First-principles data

formula  case  method  remark  result
initially bare 4H-SiC(11-20), after adsorbing 3.7 Br per nm²  reaction Br(g) → Br(surface), 1.07 nm² cell  RPBE//r²SCAN+rVV10  r2SCAN+rVV10 missed its lab check on metals  mean reaction energy (from zero up to this coverage) -2.46 eV
initially bare Si(111), with adatoms and rest atoms (2×2), after adsorbing 10.4 F per nm²  reaction 1/2 F2(g) → F(surface), 1.53 nm² cell  rev-vdW-DF2//r²SCAN+rVV10  r2SCAN+rVV10 missed its lab check on metals; a rebuilt layer, which a real surface needn't reach  mean reaction energy (from zero up to this coverage) -4.44 eV; mean reaction energy (from 7.8 per nm² up to this coverage) -4.35 eV
GaN(101̄0) terminated by one NH₂ per top Ga and one H per top N, after NH₂→Cl substitution of 6.1 per nm²  reaction NH2(surface) + 1/2 Cl2(g) → Cl(surface) + 1/2 N2(g) + H2(g), surface unit cell of 0.99 nm²  rev-vdW-DF2//r²SCAN+rVV10  not checked against measurements  mean reaction energy (from zero up to this coverage) -0.87 eV
Ge(111)-H surface (one H on each top Ge atom) at an adsorbed HF coverage of 0.8 per nm²  reaction HF(g) → HF(surface, split or whole), surface unit cell of 1.25 nm²  r²SCAN+rVV10  this method missed its lab check on metals; a rebuilt layer, which a real surface needn't reach  mean reaction energy (from zero up to this coverage) 0.26 eV
diamond(111), with one H on each top C atom, after adsorbing 4.6 H per nm²  reaction 1/2 H2(g) → H(surface), surface unit cell of 0.88 nm²  rev-vdW-DF2//r²SCAN+rVV10  r2SCAN+rVV10 missed its lab check on metals; a rebuilt layer, which a real surface needn't reach  mean reaction energy (from zero up to this coverage) 0.84 eV; mean reaction energy (from 2.3 per nm² up to this coverage) 0.57 eV
bare Rh(111) following sulfur adsorption, 1.3 × 10¹⁴ cm⁻² S added  reaction H2S(g) → S(surface) + H2(g), surface unit cell of 0.75 nm²  rev-vdW-DF2//r²SCAN+rVV10  r2SCAN+rVV10 missed its lab check; r2SCAN+rVV10's magnetism here may be an artefact  mean reaction energy (from zero up to this coverage) -2.39 eV
bare Au(111) following oxygen adsorption, 13.7 × 10¹⁴ cm⁻² O added  reaction O(g) → O(surface), surface unit cell of 0.87 nm²  rev-vdW-DF2//r²SCAN+rVV10  r2SCAN+rVV10 missed its lab check; a rebuilt layer, which a real surface needn't reach  mean reaction energy (from zero up to this coverage) -3.21 eV
initially bare ZrN(100), after adsorbing 2.4 O per nm²  reaction H2O(g) → O(surface) + H2(g), 0.84 nm² cell  RPBE//r²SCAN+rVV10  not checked against measurements; a rebuilt layer, which a real surface needn't reach  mean reaction energy (from zero up to this coverage) -0.72 eV